YMn6Sn3SiGe2 [P-6m2]
functional: PW91
remark: doubtful: it includes the strain energy of another functional's geometry
energy of mixing from YMn6Sn4Ge2 and YMn6Si4Ge2 in the P6/mmm structure: 34.83 meV/atom

Sr2CN2Cl2 [C2/m], (010) surface, 4.2 Å film
functional: r2SCAN+D4
electron affinity: 1.61 eV

WMo3S8 [Cm], isolated sheet, 1 ML
functional: hybrid DFT (HSE06)
calculated smallest direct gap: 2.402 eV

AgAuCu2In8 [P422]
functional: DFT (r2SCAN)
calculated band gap: 0.00 eV

PdF4 [I41md]
functional: DFT-PBE
calculated smallest direct gap: 0.642 eV

MoTe2 [P21/m], isolated sheet, 2-layer-thick film
functional: PBE+D3(BJ)
mean distance to the nearest neighbour: 2.732 Å
height between the outermost atoms: 10.80 Å
mean spacing of the layers: 6.684 Å

HfZr2Se6 [P-31m], isolated sheet, 1 ML
functional: PBE+D3(BJ)
mean distance to the nearest neighbour: 2.677 Å
height between the outermost atoms: 3.183 Å
lattice constant a: 6.483 Å

bcc Fe [Im-3m], (001) surface, 8.5 Å film
functional: DFT (r2SCAN)
work function: 3.71 eV
lab value: work function 4.4 eV ((001) face, approximate value)

Ge3Si [R3m], (11-20) face, hydrogen-terminated film, 4.0 Å thick
functional: DFT (r2SCAN)
surface energy relative to the bulk and H2 molecules: 0.270 J/m²

Nb6Si2CN3 [Amm2]
functional: PET-MAD-S 1.6 (machine-learned potential)
elastic Debye temperature: 510.4 K

Ti2GeSi3 [C222], Ge_Ti[0] defect (site 1 of 3), 24 atoms/cell
functional: DFT (r2SCAN)
density of states within about 0.4 eV of the Fermi level: 0.362 states/eV per atom

Ti5C2N3 [C2/m], B_N defect (site 1 of 2), 16.7% B doping
functional: DFT-PBEsol
density of states within about 0.4 eV of the Fermi level: 0.305 states/eV per atom

HfSn2S4Se2, V_Sn[0] defect (next to 3 S and 3 Se) in a sheet, 27 atoms per supercell, pure elements as reference
functional: PET-OMat-S (machine-learned potential)
defect formation energy: 2.36 eV

Sr2OS [R-3m], (11-20) face, 4.0 Å thick layer
functional: HSE06@PBE
ionization potential: 4.98 eV

CoCu, (11-20)-oriented slab, thickness of about 7 Å, with substitution of the outermost Co by Al
functional: DFT-PBEsol
mean distance to the nearest neighbour: 2.412 Å
height between the outermost atoms: 6.200 Å
distance from a replaced site to the nearest atom of the rest of the film: 2.432 Å

Rb2NaAgTi2O6 [C2]
functional: MACE-MPA-0 (machine-learned potential)
elastic Debye temperature: 287.1 K

K3TaNb2O9 [P4mm], V_K[0] defect (site 1 of 3), 30 atoms/cell
functional: DFT-PBEsol
mean outward shift of the defect site's first shell of neighbours: 0.018 Å
largest shift of a host atom: 0.049 Å

SrCeO3 [P3m1], (11-20) surface, 9.6 Å film
functional: DFT-PBE
mean distance to the nearest neighbour: 2.194 Å
distance between the film's outermost nuclei: 8.258 Å
shortest distance between two atoms: 2.039 Å

AsN, isolated sheet
functional: SCAN
ionization potential: 5.32 eV

α-W, (111) face, 7.3 Å thick layer
functional: r2SCAN+rVV10
density of states within about 0.2 eV of the Fermi level: 0.900 states/eV per atom

TlZn3 [Immm]
functional: DFT-PBEsol
remark: doubtful: the cell and its end members may not have kept one structure
energy of mixing from Tl and Zn in the P63/mmc structure: 228.2 meV/atom

RhAl2 [P4/mmm]
functional: DFT-PBE
density of states within about 0.4 eV of the Fermi level: 0.390 states/eV per atom

NiCuAl2 [P4/mmm], (110) surface, 8.3 Å film
functional: DFT-PBEsol
remark: doubtful: it includes the strain energy of another functional's geometry
surface energy: 1.54 J/m²

rock-salt AgCl [Fm-3m], (001) face, 16.6 Å thick layer
functional: DFT (r2SCAN)
ionization potential: 5.72 eV
lab value: AgCl (Fm-3m): ionisation energy 6 eV (photoemission threshold)

NaScBi2Sb2 [Amm2], Pb_Bi defect (8-fold site), 10% Pb doping
functional: DFT-PBE
density of states within about 0.4 eV of the Fermi level: 0.386 states/eV per atom

WC [P63/mmc]
functional: WC
density of states within about 0.2 eV of the Fermi level: 0.280 states/eV per atom

Li2AuGa [F-43m], (110) face, 8.7 Å thick layer
functional: r2SCAN+D3(BJ)
density of states within about 0.2 eV of the Fermi level: 0.265 states/eV per atom

HfTaTe4 [P2/m], isolated sheet, 4-layer-thick film
functional: r2SCAN+D3(BJ)
mean distance to the nearest neighbour: 2.818 Å
height between the outermost atoms: 23.96 Å
mean spacing of the layers: 6.790 Å

Mg2AsI [P3m1], (11-20) face, 6.2 Å thick layer
functional: HSE06@PBE
calculated smallest direct gap: 1.592 eV

PbSn2O3 [Pmmn], isolated sheet, 1 ML
functional: DFT (LDA)
calculated band gap: 2.55 eV

Pd2Ni3 [C2/m], (100) face, 3.7 Å thick layer
functional: DFT-PBE
work function: 4.85 eV

LaYO3 [P3m1], (11-20) face, 7.6 Å thick layer
functional: HSE06@PBE
ionization potential: 5.34 eV